Computed values

formula	symmetry	functional	direct-transition absorption onset at α = 1 × 10⁴ cm⁻¹ [eV]	computed absorption edge offset above Eg [eV]	direct-transition absorption onset at α = 10 × 10⁴ cm⁻¹ [eV]	direct optical absorption coefficient α at λ = 589 nm [per μm]	ideal solar cell efficiency for a 0.5 μm thick absorber with direct absorption only [%]
Cl5 Rb4 Tl1	I4/m, no. 87	r²SCAN shifted to the HSE06 gap with spin–orbit coupling	4.58	0.00	4.58	0.00	0.0
C18H18Cl2N2O2	P-1, no. 2	r²SCAN+rVV10 shifted to the HSE06 gap	4.10	0.34	4.42	0.00	0.0
Cd1 Cl3 K1	Pnma, no. 62	r²SCAN+rVV10 shifted to the HSE06 gap	5.26	0.19	5.92	0.00	0.0
Bi1 Cs1 F6 Zn1	P-31c, no. 163	r²SCAN shifted to the HSE06 gap with spin–orbit coupling	5.50	0.15	5.50	0.00	0.0
Au1 Cl2 Tl1	R-3m, no. 166	r²SCAN+rVV10 shifted to the HSE06 gap	3.84	0.56	3.94	0.00	0.1
RbBe2AsH2	Cmcm	r²SCAN shifted to the HSE06 gap	3.70	0.62	4.36	0.00	1.0
C6H4CuN4O2	P212121, no. 19	r²SCAN+rVV10 shifted to the HSE06 gap	3.07	0.02	3.13	0.00	3.1
H3 Na1 O3 Zn1	P42bc, no. 106	r²SCAN shifted to the HSE06 gap	5.32	0.09	6.01	0.00	0.0